First-principles data

When Cu₅Sb₂ (space group Ibam) is calculated with r2SCAN, the total DOS at the Fermi energy calculated with SOC is 0.29 per eV per atom.
When K2(H2O2)(C2O4) (space group C2/c) is calculated with r2SCAN, the electron effective mass along a direction 17° from [100] is 5.3 m0, the electron m* at 17° relative to the a–b plane normal is 11 m0 and the electron effective mass along [010] is 12 m0.
We ran r2SCAN+rVV10 on CdMg₄Te₅ (space group P3m1) and found that its effective mass of electrons is 0.25 m0.
We ran r2SCAN on CrMo₄V (space group P4/mmm) and found that its atomic volume is 15 Å3/atom.
When Ni₁₇Ge₄Se₄ (space group P4mm) is calculated with HSE06, the magnitude of the largest Ni magnetic moment within atomic spheres is 0.96 μ_B.
We ran r2SCAN+rVV10 shifted to the HSE06 gap on (C₆H₁₀N₂)Cl₂ (space group P1̄) and found that its refractive index at 589 nm for light polarized at 37° to a is 1.62, its n at 589 nm along the indicatrix axis 31° from the crystallographic c axis is 1.87 and its refractive index at 589 nm in a direction 47° from the b axis is 1.91.
When TcTlRbBr₆ (space group C2/c) is calculated with r2SCAN+rVV10, the centroid of the occupied Tc 4d PDOS (E_VBM = 0) is -2.82 eV, the occupation n_4p per Br atom is 5.4 and the centroid of the occupied Br 4p PDOS (E_VBM = 0) is -1.83 eV.
We ran r2SCAN on Y7In (space group Fm-3m) and found that its imaginary dielectric function ε2 (interband only) at 3 eV is 8.2 and its imaginary dielectric function ε2 (interband only) at 5 eV is 5.5.
We ran r2SCAN on CoSbAs (space group P2₁/c) and found that its elastic constant C44 is 83.3 GPa, its elastic constant C55 is 75.2 GPa, its elastic constant C66 is 109 GPa, its elastic constant C15 is 14.3 GPa, its elastic constant C25 is -11.7 GPa and its elastic constant C35 is -33.2 GPa.
We ran r2SCAN on PdRuNi₂ (space group P4/mmm) and found that its ρλ figure of merit along the worst transport axis is 11.2 ×10⁻¹⁶ Ω m².
When C8H12MnN10O2 (space group Cc) is calculated with r2SCAN+rVV10, the elastic constant C46 is 3.2 GPa.
We ran r2SCAN+rVV10 on C₂H₆O₂S (space group Cmcm) and found that its elastic constant C44 is 11.7 GPa, its elastic constant C55 is 8.6 GPa and its elastic constant C66 is 9.3 GPa.
We ran r2SCAN on Pd₄YSi (space group Cmmm) and found that its intraband plasma frequency is 4.66 eV, its rms electron group velocity at EF is 5.64 ×10⁵ m/s, its ρ0λ product is 13.9 ×10⁻¹⁶ Ω m², its plasma frequency along the direction where it is lowest is 3.76 eV, its maximum plasma frequency is 5.39 eV and its resistivity–mean free path product along the best axis is 10.6 ×10⁻¹⁶ Ω m².
We ran r2SCAN shifted to the HSE06 gap on FrGaS₂O₈ (space group P3̄) and found that its direct optical absorption onset E_onset at 1 μm⁻¹ is 7.62 eV, its theoretical offset of the absorption onset above the band gap is 0.77 eV, its direct optical absorption onset E_onset at 10 μm⁻¹ is 8.01 eV, its direct contribution to the absorption coefficient at 589 nm is 0.00 per μm and its ideal solar cell efficiency for a 0.5 μm thick absorber with direct absorption only is 0.0 %.
We ran r2SCAN+rVV10 on C₁₀H₈F₅O₄Re (space group P1̄) and found that its ⟨q_Bader⟩(Re) is 2.85 e, its ⟨q_Bader⟩(H) is 0.05 e, its ⟨q_Bader⟩(C) is 0.38 e, its ⟨q_Bader⟩(O) is -0.92 e and its ⟨q_Bader⟩(F) is -0.67 e.
We ran r2SCAN on InTi₆Ge (space group Amm2) and found that its magnitude of the Ge quadrupole coupling constant is 9.16 MHz and its position of the highest-frequency peak in the germanium NQR spectrum is 1.43 MHz.
We ran r2SCAN on SnAuTi₂ (space group I4/mmm) and found that its K0 is 130 GPa.
We ran r2SCAN on Al₂Co₃Mg (space group P4/mmm) and found that its Fermi-level density of states is 0.32 per eV per atom.
We ran r2SCAN+rVV10 on PaSr₂LiS₅ (space group Cmc2₁) and found that its formation energy relative to the convex hull is 21 meV atom⁻¹, its cohesive energy per atom is 5.13 eV atom⁻¹, its crystallographic density Dx is 4.40 g/cm3 and its energy of formation including the spin-orbit interaction is -2.053 eV atom⁻¹.
When Cs₄H₂S (space group I4̄2d) is calculated with r2SCAN+rVV10, the effective mass of electrons is 0.89 m0.
We ran r2SCAN+rVV10 on Sb₂OSeS (space group C2/m) and found that its effective electron mass in the a direction is 0.13 m0, its electron effective mass along [010] is 2.0 m0 and its electron effective mass perpendicular to the ab plane is 2.9 m0.
We ran r2SCAN shifted to the HSE06 gap on Nb₃La₂O₈S₂ (space group Pnnm) and found that its long-wavelength index of refraction is 2.44, its ε_inf is 5.93, its index of refraction at 589 nm is 2.62, its Δn (long-wavelength limit) is 0.249, its birefringence at 589 nm is 0.507 and its direct optical absorption onset E_onset at 1 μm⁻¹ is 2.38 eV.
When GaPd₂MgSr (space group I4̄m2) is calculated with r2SCAN, the mean Bader atomic volume of strontium is 19.2 Å³, the mean Bader atomic volume of magnesium is 6.7 Å³, the mean Bader atomic volume of palladium is 29.3 Å³ and the mean Bader atomic volume of gallium is 20.0 Å³.
When Ba4ZnBi8 (space group Pmm2) is calculated with r2SCAN+rVV10, the Ba 5d partial density of states at the Fermi level per eV per Ba atom is 0.17, the Zn 3d partial density of states at the Fermi level per eV per Zn atom is 0.007, the Bi 6s partial density of states at the Fermi level per eV per Bi atom is 0.027 and the Bi 6p partial density of states at the Fermi level per eV per Bi atom is 0.37.
When C₁₃H₁₅N₂O₅PS (space group P1̄) is calculated with r2SCAN+rVV10, the mean Bader atomic volume of carbon is 9.4 Å³, the mean Bader atomic volume of hydrogen is 6.1 Å³, the mean Bader atomic volume of phosphorus is 4.6 Å³, the mean Bader atomic volume of oxygen is 15.9 Å³, the mean Bader atomic volume of nitrogen is 11.9 Å³ and the mean Bader atomic volume of sulfur is 35.9 Å³.
We ran r2SCAN on LiPSe₂ (space group Cc) and found that its mean Bader atomic volume of lithium is 4.0 Å³, its mean Bader atomic volume of phosphorus is 19.5 Å³ and its mean Bader atomic volume of selenium is 32.1 Å³.
We ran r2SCAN+U on FeAcSbO₆ (space group P3̄1c) and found that its occupation n_5s per Sb atom is 0.7, its centroid of the occupied Sb 5s PDOS (E_VBM = 0) is -7.99 eV, its occupation n_5p per Sb atom is 1.0, its centroid of the occupied Sb 5p PDOS (E_VBM = 0) is -4.78 eV, its occupation n_2p per O atom is 4.9 and its centroid of the occupied O 2p PDOS (E_VBM = 0) is -2.78 eV.
When RhZrLa (space group P4/nmm) is calculated with r2SCAN, the CIELAB lightness L* is 75, the color coordinate a* is 2, the CIE 1976 b* coordinate is -3 and the chroma (C*ab) is 3.
When Cu₃PdTi₂ (space group C2/c) is calculated with r2SCAN, the intraband plasma frequency is 3.88 eV, the rms electron group velocity at EF is 3.01 ×10⁵ m/s, the ρ0λ product is 10.7 ×10⁻¹⁶ Ω m², the plasma frequency along the direction where it is lowest is 3.51 eV, the maximum plasma frequency is 4.17 eV and the resistivity–mean free path product along the best axis is 9.45 ×10⁻¹⁶ Ω m².
We ran r2SCAN on Ta2Ga2Al (space group C2/c) and found that its imaginary dielectric function ε2 (interband only) at 3 eV is 15 and its imaginary dielectric function ε2 (interband only) at 5 eV is 14.
We ran HSE06 on ZrLa₂N₂S₂ (space group I4/mmm) and found that its theoretical Eg^dir is 1.65 eV and its theoretical band gap with SOC is 1.59 eV.
When monoclinic trirutile Ta₂CrO₆ is calculated with HSE06, the theoretical band gap is 1.4 eV.